formula  symmetry  theory  computed smallest direct gap [eV]
AsP3  R3  MN15-L  1.946